DFT results

compound & symmetry & case & functional & E_f [eV] \\
\hline
NiCu7 & No. 10 & neutral Cu vacancy (V(Cu)) (site 4 of 5), 32-atom cell, Ni-rich & r2SCAN+rVV10 & 1.35 \\